HSEsol predicts that a marcasite-type osmium ditelluride(010) slab (12.8 Å thick film) has a theoretical direct band gap of 0.505 eV. r²SCAN predicts that Sn3CdTe4 (Cmmm) has a mean atomic volume of 31.2 Å^3/atom.